DFT results

We ran DFT (PBEsol) on polar orthorhombic (Pca21) Hf0.5Zr0.5O2 with Al on 6.25% of the cation sites and compensating vacancies on 1.56% of the O sites (clamped to the polar phase's (001) plane at +3% biaxial strain, in its own lowest orientation, one quasi-random Hf15Zr15Al2O63 cell) (remark: not checked against measurements) and found that its energy relative to the monoclinic film is 85.5 meV per formula unit.
We ran r²SCAN+rVV10//rev-vdW-DF2 on the reaction Ru(CH2CHCHCH2)(PhEt)* → Ru(cyclo[C(CH2CH2)CHCHCHCHCH])(CH2CHCHCH2)* + H* on Ru(10-15) (PhEt: ethylbenzene) (remark: the same calculation in rev-vdW-DF2 missed its lab check; DFT didn't follow the whole path; further bonds break past the saddle) and found that its activation barrier from the adsorbed reactant is 0.69 eV and its energy of the transition state relative to the gas-phase reactant is -4.39 eV.
When an O atom (bonded to 1 In, 1 Ga and 1 Zn at 1.87 to 2.12 Å) in amorphous phase of InGaZnO4 (3 K/ps quench) (melt-quench model no. 3, without defects) is calculated with r²SCAN with semicore states (remark: such values missed their lab check; a learned potential made the glass), the quadrupole coupling C_Q of ¹⁷O is 3.37 MHz.
We ran ωB97M-V//ωB97X-D3(BJ) on gaseous SiH2FI (name: fluoroiodosilane) and found that its I 5p share of the orbital emptied by vertical ionization is 92 %, its H 1s share of the orbital emptied by vertical ionization is 7 % and its root-mean-square radius of the orbital emptied by vertical ionization is 1.6 Å.